We ran r²SCAN with HSE06 band edges on Rh on Li's site in ferroelectric LiNbO3 (R3c) (in the growth that favours it most, with chemical potentials relative to the elements of 0 eV for Rh and -3.02 eV for Li) (remark: the defect may not keep this charge in a larger cell; an unsure finite-size correction; not checked against measurements) and found that its formation energy E_f of the defect with charge +6 for a Fermi level at the top of the valence band is -9.31 eV.
We ran HSE06 on r²SCAN geometries on an O atom (bonded to 3 In at 2.02 to 2.12 Å) in amorphous In-Zn-O with In:Zn = 5:1 (defect-free, quenched sample 7) (remark: such values missed their lab check; a learned potential made the glass) and found that its ¹⁷O quadrupolar coupling constant C_Q is 4.99 MHz.
We ran r²SCAN+rVV10 on a surface O atom (bonded to Si, and to Ge of the adsorbate; 0.3 Å below the adsorbate-free surface's top heavy atom) beside the adsorbed product of the step O-GeH3* + O3 → O-GeH2(OOOH)* (earlier: Ge2H6 binds at O-H and loses GeH3 as GeH4; GeH3 = germyl) on (101) face of alpha-cristobalite SiO2 carrying 4.9 hydroxyls per square nanometre as single silanols (coverage 0.61 per nm²) (remark: the product may have lower forms) and found that its bond length d(O-Si) is 1.61 angstrom and its d(O–Ge_ads) is 1.77 angstrom.
When an O atom (bonded to 3 In and 1 Zn at 2.08 to 2.50 Å) in amorphous In-Zn-O with In:Zn = 2:1 (defect-free, quenched sample 5) is calculated with DFT-r2SCAN (remark: such values missed their lab check; a learned potential made the glass), the ¹⁷O quadrupolar coupling constant C_Q is 3.54 MHz and the η_Q is 0.54.
We ran rev-vdW-DF2 on interstitial H in the Cu(100) subsurface (1.7 H atoms/nm², most stable site 2.15 to 4.3 Å deep) and found that its ΔE_abs for ½ H2(g) → H(abs) (exothermic negative) is 0.44 eV.
We ran DFT-HSE06 on a Si atom (bonded to 4 O at 1.60 to 1.73 Å; 2.3 Å from the defect's centre; 1.1 Å into the amorphous SiO2 from the Si/SiO2 interface at the channel's lower face) at interstitial H (charge +1; 1.5 Å into the amorphous SiO2 from the Si/SiO2 interface at the channel's lower face) in a stack of HfO2-on-SiO2 dielectric stack on the (110) surface of silicon (remark: one small model of the interface) and found that its net charge on Si from ground-state IAO population analysis is 1.81 e.
When the aqueous oxidation of the Si-Si bond of Si(OH)3-SiH2BH3⁻ (a cluster model of boron-doped silicon) by HO2⁻ (3 further explicit waters, etchant at 1 mol/L, multistep oxidation) is calculated with LC-ωPBE-D3(BJ)/SMD//B3LYP-D4 (remark: this method missed its lab check; continuum solvation is poor at so high a charge), the Δ‡G at 25 °C (greatest increase from the reactants or any preceding local minimum) is 77.0 kJ mol⁻¹ and the log10 of the per-bond transition state theory rate in s⁻¹ at 25 °C in 1 M etchant is -0.7.
When a shorted FeCAP made of (001)-oriented Pca21 Hf0.5Zr0.5O2 and (111)-oriented, nitrogen-terminated TiN electrodes (8 cation planes thick, ordered alloy, rock-salt TiN strained to fit the film, abrupt single-domain model, polarization counted from cubic fluorite, with 1/2 O added and 1/2 H added for each outermost cation at its top interface, polarized away from the top interface, planes counted from the interface that the polarization points away from) is calculated with r²SCAN+rVV10 (remark: not checked against measurements; an electrode reconstructed), the Fermi-level density of states of cation layer 1 is 9.2e-05 per eV per cation, the Fermi-level density of states of cation layer 2 is 6e-06 per eV per cation, the Fermi-level density of states of cation layer 3 is 4.5e-07 per eV per cation, the Fermi-level density of states of cation layer 4 is 5.6e-07 per eV per cation, the Fermi-level density of states of cation layer 5 is 3.9e-06 per eV per cation and the Fermi-level density of states of cation layer 6 is 2.8e-05 per eV per cation.
When Sr on Al's site in InAl7N8 (Cm) (an ordered alloy, on the 2a site with 4 N neighbours at a mean 1.91 Å) is calculated with DFT-HSE06 (remark: not checked against measurements), the most positive stable charge is 1 e and the lowest thermodynamically stable charge state is -1 e.
We ran DFT-r2SCAN on the F–vacancy complex in Au (Fm-3m) (remark: not checked against measurements; it has a very soft mode at the vacancy, so its vibrations are rough) and found that its log10 of the vacancy concentration per host atom required to trap 50% of the F at 100 °C is -19.8, its log10 of the vacancy concentration per host atom required to trap 50% of the F at 400 °C is -11.6 and its log10 of the vacancy concentration per host atom required to trap 50% of the F at 800 °C is -7.9.
When an ordered monolayer of the alcohol C18H38O (R-OH → RO* + H*, R = octadecyl, H* on a surface anion) on pristine MgO(100) is calculated with optB88-vdW on rev-vdW-DF2 geometries (remark: not checked against measurements; a small difference, which magnifies errors; at one density or more, protons moved, so the layer isn't quite the equation's product), the ΔE per added molecule (3.25 → 3.79 molecules/nm², ΔE < 0 favorable) is -2.6 eV and the ΔE per added molecule (3.79 → 4.55 molecules/nm², ΔE < 0 favorable) is -3.7 eV.
We ran DFT-HSE06 on interstitial O near the a-Al2O3/a-In3GaZn2O8 interface (1.3 Å into the amorphous Al2O3 from interface 1, bonded to 2 O at charge +2, bonded to 3 Al at charge -2) (remark: one site in one model; the defect moves or rebonds away from this site; its depth differs with its charge; this method missed its lab check) and found that its Fermi-contact term A_iso for O-17, atom of highest spin density, q = -1 is -35.7 MHz.